DFT results

At the r²SCAN level, Pt2Ni2AgIrAl6 in I4mm (remark: doubtful: the cell and its end members may not have kept one structure) shows an energy of mixing from PtNiAgAl3 and PtNiIrAl3 in the P4mm structure of 16.72 meV/atom.